fluorinated (-111) facet of m-HfO2 carrying 18.3 F per nm², one impact of a neutral 50 eV Ne atom, impinging along the normal, aimed 0.1 Å from the highest Hf, with the line 0.54 Å from an F atom 1.8 Å over the top and 0.10 Å from an Hf atom in the top level, surface at 0 K, at maximum projectile force | r2SCAN molecular dynamics (remark: one trajectory, not a mean) | instantaneous force on the projectile 71.1 eV/Å | nearest-neighbour projectile–F separation d_NN 1.14 Å | projectile depth d below the host's uppermost atom (d < 0 above it) -2.58 Å | kinetic energy E_kin of the bombarding particle 22.93 eV
bare MgO(100), one impact of a neutral 25 eV Ar atom, incident along the normal, aimed at a point 0.1 Å from the middle of the widest gap between the top atoms, on a line that passes 1.40 Å from O at the top and 1.45 Å from Mg at the top, slab at 0 K, at the moment of the greatest force on the projectile | r2SCAN molecular dynamics (remark: one trajectory, not a mean) | instantaneous force on the projectile 22.7 eV/Å | nearest-neighbour projectile–Mg separation d_NN 1.82 Å | projectile depth d below the host's uppermost atom (d < 0 above it) -0.93 Å
reconstructed a-Al2O3 surface with F, one impact of a neutral 50 eV Ar atom, impacting along the normal, in-plane distances 0.41 Å from Al (1.6 Å below the top) and 1.94 Å from O (0.8 Å below the top), at 0 K, when the force on the projectile peaks | r2SCAN molecular dynamics (remark: one trajectory, not a mean; a learned potential made the glass) | instantaneous force on the projectile 80.3 eV/Å | nearest-neighbour projectile–Al separation d_NN 1.37 Å | projectile depth d below the host's uppermost atom (d < 0 above it) 0.47 Å | kinetic energy E_kin of the bombarding particle 14.25 eV
slab of Si0.5Ge0.5(100)-(2×1) with one Cl at each end of every surface dimer, one impact of a neutral 25 eV Xe atom, impinging along the normal, aimed 0.1 Å from the highest Si, with the line 0.64 Å from an Cl atom 1.9 Å over the top and 0.10 Å from an Si atom in the top level, surface at 0 K, at maximum projectile force | r2SCAN molecular dynamics (remark: one trajectory, not a mean) | instantaneous force on the projectile 17.0 eV/Å | nearest-neighbour projectile–Cl separation d_NN 2.11 Å | projectile depth d below the host's uppermost atom (d < 0 above it) -3.53 Å | kinetic energy E_kin of the bombarding particle 14.33 eV